{"formula": "Sc4AuZn8Ag3O16", "sg": "P-3m1", "xc": "r2SCAN", "energy separation to the next band at the valence band maximum [eV]": 0.11, "smallest energy separation to the next band among states near the valence band maximum [eV]": 0.05, "energy separation between the VBM and the opposite-spin valence band edge [eV]": 0.00}
{"formula": "Zn12CdMg11O24", "sg": "Pm", "xc": "r²SCAN+rVV10", "energy separation to the next band at the valence band maximum [eV]": 0.04}